Computed values

formula & symmetry & theory & remark & E$_{mix}$ (ref. LaAlO$_3$ and ScAlO$_3$, both Pm$\bar{3}$m) [meV/atom] \\
\hline
LaSc3Al4O12 & Im-3m & r²SCAN & doubtful: the cell and its end members may not have kept one structure & 11.98 \\